Calculated properties

Within PBEsol+DMFT, NiSrBaF₆ (P3m1, trigonal) is found to have a maximum long-time d-shell magnetic moment in the paramagnetic phase of 1.928 μB and a highest instantaneous on-site magnetic moment of the d electrons of 1.946 μB.
Within PBEsol+DMFT, Co substituting for Ni in ScRhNi4 (F-43m) (1 in 16) is found to have a maximum long-time d-shell magnetic moment in the paramagnetic phase of 0.903 μB and a highest instantaneous on-site magnetic moment of the d electrons of 1.623 μB.
Within PBEsol+DMFT, Cu₇SrO₁₂ (Im3̄, cubic) is found to have a maximum long-time d-shell magnetic moment in the paramagnetic phase of 0.135 μB and a highest instantaneous on-site magnetic moment of the d electrons of 0.981 μB.
Within PBEsol+DMFT, Al₅Co₆Ge (Cmmm, orthorhombic) is found to have a maximum long-time d-shell magnetic moment in the paramagnetic phase of 0.242 μB and a highest instantaneous on-site magnetic moment of the d electrons of 1.335 μB.
Within PBEsol+DMFT, Ir at the Co position (Ir_Co) (next to 2 B) in Ga₂Co₂₁B₆ (Fm3̄m, cubic) (substitution level 1/21) is found to have a maximum long-time d-shell magnetic moment in the paramagnetic phase of 0.510 μB and a highest instantaneous on-site magnetic moment of the d electrons of 1.562 μB.
Na2CrF4 (P21/c) was studied in PBEsol+DMFT, where its maximum long-time d-shell magnetic moment in the paramagnetic phase equals 3.923 μB and its highest instantaneous on-site magnetic moment of the d electrons equals 3.951 μB.
Within PBEsol+DMFT, VCo3 (Pm-3m) is found to have a maximum long-time d-shell magnetic moment in the paramagnetic phase of 0.200 μB, a highest instantaneous on-site magnetic moment of the d electrons of 1.839 μB and a m*/m_band of 1.485.
Ti₃Sb (I4/mmm, tetragonal) was studied in PBEsol+DMFT, where its maximum long-time d-shell magnetic moment in the paramagnetic phase equals 0.558 μB and its highest instantaneous on-site magnetic moment of the d electrons equals 1.737 μB.